DFT results

When an O atom (bonded to 4 In at 2.12 to 2.35 Å) in amorphous In-Ga-Zn oxide (In:Ga:Zn = 4:1:1) (defect-free, quenched sample 5) is calculated with r²SCAN (remark: such values missed their lab check; a learned potential made the glass), the quadrupole coupling C_Q of ¹⁷O is 1.88 MHz and the field-gradient asymmetry η is 0.15.

We ran LAK on r2SCAN geometries on an O atom (bonded to 1 In, 1 Ga and 2 Zn; 2.92 Å from the defect) at interstitial H (charge -1; as H on metal; nearest metals Zn at 1.7 Å, Zn at 1.8 Å, Ga at 3.1 Å, Zn at 3.1 Å and Ga at 3.2 Å) in amorphous mixed oxide of indium, gallium and zinc in the atomic proportions 3:2:1 (remark: such values missed their lab check; a learned potential made the glass; usually not the lowest form at this charge) and found that its quadrupole coupling C_Q of ¹⁷O is 1.54 MHz.

We ran r²SCAN on an O atom (bonded to 3 In and 1 Zn; 2.89 Å from the defect) at an O vacancy (charge +2; the missing O was bonded to 3 In and 1 Zn; nearest metals In at 2.2 Å, Zn at 2.2 Å, In at 2.5 Å, In at 2.5 Å and Zn at 3.2 Å) in indium zinc oxide (amorphous, 1 In per 2 Zn) (remark: such values missed their lab check; a learned potential made the glass; includes a lasting rearrangement of the glass) and found that its quadrupole coupling C_Q of ¹⁷O is -3.64 MHz and its field-gradient asymmetry η is 0.68.

We ran LAK on r2SCAN geometries on an O atom (bonded to 1 In and 2 Ga; 3.58 Å from the defect) at interstitial H (charge +1; as a hydroxyl; nearest metals Ga at 2.4 Å, Ga at 2.5 Å, In at 2.6 Å, Ga at 2.9 Å and In at 3.3 Å) in indium gallium oxide (amorphous, 1 In per 2 Ga) (remark: such values missed their lab check; a learned potential made the glass; includes a lasting rearrangement of the glass) and found that its quadrupole coupling C_Q of ¹⁷O is 4.56 MHz.

When an O atom (bonded to 3 In; 3.34 Å from the defect) at interstitial H (charge -1; as H on metal; nearest metals Ga at 1.5 Å, In at 2.3 Å, Ga at 3.2 Å, In at 3.3 Å and Ga at 3.3 Å) in indium gallium oxide (amorphous, 1 In per 1 Ga) is calculated with LAK on r2SCAN geometries (remark: such values missed their lab check; a learned potential made the glass; usually not the lowest form at this charge), the quadrupole coupling C_Q of ¹⁷O is 5.50 MHz.

When an O atom (bonded to 1 In and 2 Ga; 2.58 Å from the defect) at an O vacancy (charge 0; the missing O was bonded to 1 In, 1 Ga and 2 Zn; nearest metals Ga at 1.6 Å, In at 1.6 Å, Zn at 2.7 Å, Zn at 2.9 Å and Ga at 3.1 Å) in amorphous mixed oxide of indium, gallium and zinc in the atomic proportions 1:1:2 is calculated with LAK on r2SCAN geometries (remark: such values missed their lab check; a learned potential made the glass), the quadrupole coupling C_Q of ¹⁷O is 5.70 MHz.

When an O atom (bonded to 4 Zn; 3.55 Å from the defect) at an O vacancy (charge +2; the missing O was bonded to 1 Ga and 2 Zn; nearest metals Zn at 2.1 Å, Zn at 2.3 Å, Ga at 2.9 Å, Zn at 3.1 Å and Zn at 3.2 Å) in amorphous In-Ga-Zn oxide (In:Ga:Zn = 1:1:4) is calculated with r²SCAN (remark: such values missed their lab check; a learned potential made the glass), the quadrupole coupling C_Q of ¹⁷O is 1.18 MHz and the field-gradient asymmetry η is 0.70.

We ran HSE06 on r2SCAN geometries on an O atom (bonded to 3 Ga; 1.89 Å from the defect) at interstitial H (charge -1; as a hydroxyl; nearest metals Ga at 2.2 Å, Zn at 2.5 Å, Ga at 2.5 Å, Ga at 2.7 Å and Ga at 3.1 Å) in gallium zinc oxide (amorphous, 5 Ga per 1 Zn) (remark: such values missed their lab check; a learned potential made the glass; metals trap two of the electrons; includes a lasting rearrangement of the glass) and found that its quadrupole coupling C_Q of ¹⁷O is 4.60 MHz.